Rh self-adatom on fcc Rh(110), ideal, unreconstructed surface
functional: RPBE
remark: not checked against measurements
formation energy with respect to the bulk: 0.48 eV

CHCHC* on Co/Si-terminated CoSi(100)
functional: optB88-vdW//rev-vdW-DF2
remark: the same calculation in rev-vdW-DF2 missed its lab check
energy of formation from CH4(g) and H2(g): 3.77 eV

tetragonal hafnium(IV) silicate (HfSiO4) (I41/amd), vacancy–N complex (VO–NO), charge 0, spin 1/2, about Cs symmetry, nucleus: Si with 4 O at 1.63 to 1.65 Å, 5.5 Å from the atom with the most spin
functional: PBEsol on HSE06 geometries
remark: this charge is never the stable one; the isotropic part lacks core polarization
isotropic hyperfine constant a(²⁹Si): -14.5 MHz
anisotropic ²⁹Si hyperfine constant b (A∥ = a + 2b): -0.49 MHz

Ir5/Co(0001), non-reacted adsorption configuration
functional: r2SCAN+rVV10
remark: this method missed its lab check; a larger cell may hold a lower, longer shape; rests on an intact structure that is metastable against reacting with the surface; the program warned about an electronic state
energy of the heaped or upright form less the flat-lying form: 1.24 eV

non-crystalline Al2O3, one Kr atom
functional: r2SCAN+rVV10
remark: not checked against measurements; a learned potential made the glass
E_sol (most stable site, vs. free gas, < 0 if bound, median of 5 cells): 1.66 eV
ΔE_sol with ZPE (most stable site, relative to the free gas, < 0 if bound, median of 5 cells): 1.68 eV

wurtzite Ga0.75Sc0.25N with Lu on 2.08% of the cation sites, stress-free, one quasi-random Ga35Sc12LuN48 cell, lowest unconstrained path found for polarization reversal in 48 formula units
functional: LDA
remark: not checked against measurements
energy barrier for polarization reversal: 89.3 meV per formula unit

rutile TiO2 with 1 Si for Ti in 8 formula units, (101) film clamped to the lattice of SnO2, space group P1, the ideal rutile cell's axes
functional: r2SCAN+rVV10
remark: not checked against measurements; the cell is polar, so this may be a frozen ferroelectric's response; undoped rutile TiO2 comes out much too soft; includes local shifts around the defects
point-charge polarization with formal ionic charges: 4.9 μC cm⁻²

bcc elemental tantalum, N_i diffusion, path: the lowest for long-range travel
functional: r²SCAN
migration barrier Em: 1.56 eV

amorphous InGaZnO4 with 6.9×10¹⁴ OH/cm², reaction [C4H9S]* + MoO2Cl2 → Cl* + [C4H9S]MoO2Cl at a full inhibitor layer of butanethiol (bound by BuSH + OH* → C4H9S* + H2O; 5.2 per nm²), less one molecule per cell,, A = 1.16 nm², P = 10 Pa
functional: transition-state theory on HSE06-D3(BJ)//r2SCAN+rVV10
remark: not checked against measurements; an unconfirmed saddle; one patch of a glass that a learned potential made; the slab has a lower form; with estimated vibrations
Arrhenius activation energy at 400 °C, relative to the adsorbed state: 0.28 eV
decadic logarithm of the rate coefficient in s⁻¹ for reaction out of the adsorbed state at 400 °C: 11.1
log10 kr (reverse reaction, kr in s⁻¹) at 400 °C: 10.7
log10 of the reaction probability at 400 °C: -1.0

a single Al adatom on Si(111), with one Cl on each top Si atom
functional: transition-state theory on rev-vdW-DF2 with r2SCAN+rVV10's prefactor
remark: the same calculation in r2SCAN+rVV10 missed its lab check on barriers
jump rate per path along the easiest diffusion direction at 25 °C: 1.5e+10 s⁻¹
jump rate per path along the easiest diffusion direction at 100 °C: 4.3e+10 s⁻¹

CHCF2(ads) → CCF2(ads) + H(ads) on the Ir(111) surface
functional: harmonic transition-state theory on rev-vdW-DF2
remark: this method missed its lab check on barriers
base-10 logarithm of the forward reaction rate constant in s⁻¹ at 200 °C: 9.6
base-10 logarithm of the forward reaction rate constant in s⁻¹ at 300 °C: 10.2
base-10 logarithm of the forward reaction rate constant in s⁻¹ at 400 °C: 10.7
log10 of the reverse rate constant in s⁻¹ at 300 °C, per site at unit coverages: 7.7

aqueous conversion of [Ce(H3SiO4)(OH)(H2O)6]⁺ (square antiprismatic, doublet, ligand bound by 1 O, protonated at O ×3) to [Ce(H3SiO4)(OH)(H2O)4]⁺ (octahedral, doublet, ligand bound by 1 O, protonated at O ×3), balanced by liquid water; ligand, in any protonation state: silicate
functional: PBE0-D3(BJ)/SMD//B3LYP-D4 with no outer waters
remark: not checked against measurements
standard free energy change ΔG° at 25 °C: 2.7 kJ mol⁻¹

Li adatom on a free-standing GaSe monolayer containing a single top-layer Se vacancy, at the highest point of the minimum-energy path through the sheet
functional: r2SCAN+rVV10
z − z_mid, with z_mid the mid-plane of the sheet: -1.71 Å
Bader charge on the Li atom: 0.85 e
Hirshfeld spin population of Li, N↑ − N↓: 0.01 μ_B
net spin magnetization: 1 μ_B
distance of closest approach between Li and Se atoms: 2.32 Å
distance of closest approach between Li and Ga atoms: 2.42 Å

wurtzite AlN (P63mc), Sb on N's site, in its lowest form at each charge
functional: HSE06
remark: not checked against measurements
minimum principal component of the elastic dipole tensor, charge state +1, Fermi level at the valence band maximum (positive for expansion): 28.0 eV
middle principal elastic dipole moment at charge +1, Fermi level at VBM (sign convention: positive expands the crystal): 30.4 eV
highest principal component of the elastic dipole tensor, P_max (charge state +1, Fermi level at the valence band maximum, positive for expansion of the host): 30.4 eV

Ti-N bond-breaking reaction in wet etching of an oxidized titanium nitride surface (modeled as the cluster Ti(OH)3-NH2) by aqueous H3PO4, 3 additional explicit waters, etchant concentration 1 mol/L, via initial coordination of the entering group to the metal
functional: ωB97M-V/C-PCM//B3LYP-D4
remark: this method missed its lab check; the metal has fewer neighbors than in many solids, so may react far more easily than its film; the metal may hold too few waters; ωB97M-V's barriers on metals are below measured ones
activation free energy at 25 °C (largest rise from the reactants or any earlier minimum): 39.9 kJ mol⁻¹
base-10 logarithm of the per-bond Eyring rate in s⁻¹ at 25 °C and an etchant concentration of 1 mol L⁻¹: 5.8

Si dangling bond with mixed back-bonding (two C, one N) near nitrided-SiO2-covered 4H-SiC(11-20), 0.6 Å into the 4H-SiC from interface 1, total charge +1, reaction: Si-H + H on an anion → bare Si + H2
functional: r²SCAN
remark: one path at one site in one model; the same calculation in HSE06 missed its lab check
energy of the initial state relative to the neutral dangling bond alone, H2 in the gas and a hole at the valence edge of 4H-SiC: -2.76 eV
energy of the transition state relative to the neutral dangling bond alone, H2 in the gas and a hole at the valence edge of 4H-SiC: -0.76 eV
energy of the final state relative to the neutral dangling bond alone, H2 in the gas and a hole at the valence edge of 4H-SiC: -1.10 eV

bare (001) surface of C54-TiSi2, Si atom (bonded to 4 F, and to Si of the surface) of intact adsorbed SiF4, adsorbed at a surface density of 0.64 × 10¹⁴ per cm²
functional: PBEsol ΔSCF on r2SCAN+rVV10 geometries
remark: its lab check passed, but had no case like this; the thin slab distorts; the surface is metastable, as it has a lower form; a bond of the surface opens
Si 2p3/2 XPS peak position on a Fermi-referenced binding-energy scale calibrated with one measured line: 102.65 eV
silicon 2p3/2 core-electron binding energy shift (ΔCEBE) from the same level in the substrate: 3.49 eV

cubic copper (Cu) (Fm-3m), suspended (111)-oriented film, 1.24 nm in thickness,, 6-atomic-layer slab, ordered H adsorption on the top side at a coverage of 9 × 10¹⁴ atoms/cm²
functional: PBEsol on rescaled r2SCAN geometries
remark: not checked against measurements
[E(slab + n H) − E(slab) − (n/2) E(H2)]/n without ZPE: -0.37 eV

zinc- and zirconium-codoped wurtzite AlN, with 8.33% and 8.33% of cation sites occupied, respectively, fully relaxed Al40Zn4Zr4N48 supercell, one special quasi-random structure
functional: HSE06
remark: not checked against measurements
unit-cell edge length a: 3.168 Å
cell length c: 5.006 Å

clean RuAl(110) surface, surface Ru atom (bonded to 6 Al and 4 Ru, and to N of the adsorbate; 0.2 Å above the adsorbate-free surface's top heavy atom; one of 2 alike) beside intact adsorbed SiH(NMe2)3, adsorbed at a surface density of 1.00 × 10¹⁴ per cm²
functional: RPBE ΔSCF on r2SCAN+rVV10 geometries
remark: its lab check passed, but had no case like this; its calibration, in a metal, may not carry over; at best metastable, as a reacted form is lower
Ru 3d5/2 XPS peak position on a Fermi-referenced binding-energy scale calibrated with one measured line: 278.85 eV

gaseous GeH3F⁺, doublet, rearranged, cation of: fluorogermane
functional: ωB97X-D3(BJ)
E_ZPE: 0.688 eV
lowest harmonic vibrational wavenumber: 159 1/cm
maximum harmonic vibrational wavenumber: 3876 1/cm

the aqueous cleavage of the Ti-N bond of Ti(NH2)3-NHTi(NH2)3 (a cluster model of a nitrogen-rich nitride of Ti) by H2O2 (keeping its O-O bond), 3 further explicit waters, etchant at 1 mol/L, a path on which the metal first binds the new group
functional: r2SCAN-D4/SMD//B3LYP-D4
remark: this method missed its lab check; the change with temperature is unreliable; another path, with a much lower barrier, may be taken instead; the metal has fewer neighbors than in many solids, so may react far more easily than its film; the metal may hold too few waters; ωB97M-V's barriers on metals are below measured ones; forms with a further bridge, which can be much lower, were left out
base-10 logarithm of the per-bond Eyring rate in s⁻¹ at 80 °C and an etchant concentration of 1 mol L⁻¹: 7.3

β-ZrF4(-111), reaction Zr(CH3)2* + F* + CH4(g) → Zr(CH3)3* + HF(g) at a top Zr atom (originally bonded to 6 F), 1.80 nm² cell
functional: r2SCAN+rVV10
remark: not checked against measurements
ligand uptake energy (negative = exothermic): 2.73 eV

Mo(321) with adsorbed BHBr
functional: rev-vdW-DF2
remark: this method missed its lab check; some starts fell apart, so it may be short-lived
formation energy taking BH3(g), HBr(g) and H2(g) as reference states: -2.97 eV

aqueous cleavage of the Ge-F bond of [GeF5-F]²⁻ by water (helped by HF), explicit solvation by 3 extra waters, 1 molar etchant, dissociative channel
functional: r2SCAN-D4/SMD//B3LYP-D4
remark: this method missed its lab check; continuum solvation is poor at so high a charge
activation free energy at 25 °C (largest rise from the reactants or any earlier minimum): 76.9 kJ mol⁻¹
base-10 logarithm of the per-bond Eyring rate in s⁻¹ at 25 °C and an etchant concentration of 1 mol L⁻¹: -0.7

non-crystalline In–Ga–Zn oxide with [In]:[Ga]:[Zn] = 1:2:1, Ga atom (with a share of the trapped electrons; neighbours O at 1.84, 1.91 and 1.97 Å; nearest metal In at 2.55 Å; 2.6 Å from the defect) at an O vacancy holding one H (charge -1; as H on metal; the missing O was bonded to 1 In, 1 Ga and 1 Zn; nearest metals In at 2.0 Å, Zn at 2.1 Å, Ga at 2.6 Å, Ga at 3.2 Å and Zn at 3.5 Å)
functional: r²SCAN
remark: not checked against measurements; a learned potential made the glass; metals trap two of the electrons, and in HSE06 such forms are almost never as stable as charge +1; includes a lasting rearrangement of the glass; without the cell's charged background, about 0.2 eV higher per unit of positive charge; with the core hole its sign may differ
initial-state Ga 1s core-level binding energy shift relative to the Ga average in the defect-free film: 0.03 eV
initial-state ΔBE(Ga 1s) vs. the same atom without the defect: 0.46 eV

Ru(0001) (clean surface), reaction Ru(dmbd)(CO)3 → Ru(dmbd)(CO)2* + CO* (Ru(dmbd)(CO)3 = tricarbonyl(2,3-dimethylbutadiene)ruthenium) at a full inhibitor layer of aniline (bound by aniline → C6H6N* + ½ H2; 1.9 per nm²), less one molecule per cell,, A = 1.57 nm², P = 10 Pa
functional: transition-state theory on rev-vdW-DF2//r2SCAN+rVV10
remark: not checked against measurements; an upper limit; with estimated vibrations
log10 of the reaction probability at 250 °C: 0.0

gas-phase dissociation GeEt3 → GeEt2 + C2H5
functional: r2SCAN-D4//ωB97X-D3(BJ)
remark: not checked against measurements
BDE at 0 K: 1.90 eV

surface reaction RhCl3* + H* ⟶ RhCl2* + HCl* on the Al/Rh-terminated RhAl(110) slab
functional: rev-vdW-DF2
remark: this method puts whole depositions too far uphill
reaction energy with each species adsorbed separately: 0.59 eV

gaseous TeOF, name: fluorooxotellurium
functional: ωB97M-V//ωB97X-D3(BJ)
proportion of Te 5p character in the extra electron's orbital in the optimised anion structure: 58 %
proportion of O 2p character in the extra electron's orbital in the optimised anion structure: 36 %
RMS radius of the excess-electron orbital in the relaxed anion: 1.8 Å

charge-compensated Sc-doped tetragonal ZrO2 (P42/nmc) with Sc on 6.25% of cation sites and vacancies on 1.56% of O sites, epitaxial constraint: polar phase (001), biaxial strain -3%, orientation of lowest energy for this phase, 1 SQS, Zr30Sc2O63
functional: r2SCAN+rVV10
remark: not checked against measurements
ε∞ (mean): 5.06

zinc-blende AlAs (F-43m), Ir on Al's site
functional: DD-RSH-CAM
remark: spin-orbit coupling matters here, and is left out; less sure for a partly filled d or f shell; a charge may not be stable
(+2/+1) CTL above the VBM: 0.11 eV
(+2/+1) CTL below the CBM: 2.12 eV
(−1/−2) CTL above the VBM: 2.21 eV
(−1/−2) CTL below the CBM: 0.03 eV